Relaxed structures from a DFT study of the aqueous oxidation of the Ga-Sb bond of GaCl2(H2O)-SbH2 (a cluster model of GaSb) by Br2; 3 further explicit waters, multistep oxidation

They can include metastable forms and fragments. Learned potentials proposed many of the starting structures.

An intermediate (2 Br, 2 Cl, 1 Ga, 10 H, 4 O and 1 Sb atoms, singlet), relaxed in B3LYP-D4 in a continuum of water:
20
pbc="F F F"
O -0.144 -2.084 -1.297
Ga 1.152 -0.61 -0.621
Cl 2.87 -1.999 -0.597
Cl 0.729 0.632 -2.4
Sb -0.44 -0.494 1.641
Br 0.917 -2.371 3.044
Br -2.156 1.516 0.484
O 0.836 3.1 0.51
O 2.265 0.921 0.227
O -2.554 -1.116 -1.628
H -1.088 -1.747 -1.437
H -0.211 -2.856 -0.709
H -0.293 0.588 2.919
H -1.876 -1.324 1.917
H -0.092 2.797 0.434
H 0.963 3.705 -0.238
H 1.74 1.778 0.348
H 2.639 0.704 1.098
H -2.712 -0.873 -2.554
H -2.546 -0.266 -1.142

An intermediate (2 Br, 2 Cl, 1 Ga, 10 H, 4 O and 1 Sb atoms, singlet), relaxed in B3LYP-D4 in a continuum of water:
20
pbc="F F F"
O -0.087 -1.01 -1.217
Ga 1.538 -0.971 -0.037
Cl 2.901 -0.329 -1.655
Cl 1.344 -3.079 0.602
Sb 0.265 0.972 1.47
Br 1.407 3.236 1.141
Br -3.6 1.525 -0.419
O 3.182 -0.752 1.359
O -0.738 1.395 -2.058
O -2.3 -1.452 0.132
H -0.903 1.485 -3.009
H -0.296 -0.106 -1.614
H 0.287 0.948 3.157
H -1.317 1.431 1.082
H 3.585 0.134 1.37
H 2.945 -0.938 2.285
H -1.622 1.514 -1.632
H -0.927 -1.262 -0.718
H -2.783 -0.602 -0.011
H -2.883 -2.139 -0.228

An intermediate (2 Br, 2 Cl, 1 Ga, 10 H, 4 O and 1 Sb atoms, singlet), relaxed in B3LYP-D4 in a continuum of water:
20
pbc="F F F"
O 2.824 1.555 0.695
Ga -1.24 1.582 0.271
Cl -3.187 1.104 -0.691
Cl 0.168 2.286 -1.291
Sb -0.415 -0.665 1.507
Br -2.637 -0.853 3.015
Br -1.501 3.215 1.947
O -1.768 -1.715 -1.844
O 1.571 -0.8 0.374
O 0.904 -1.153 -2.164
H -1.806 -2.26 -1.042
H 2.785 1.841 1.622
H -0.6 -2.239 0.968
H 0.568 -0.661 2.864
H -2.255 -0.906 -1.605
H -0.068 -1.329 -2.091
H 2.08 0.052 0.485
H 2.225 2.161 0.226
H 1.382 -0.906 -0.609
H 0.969 -0.309 -2.637
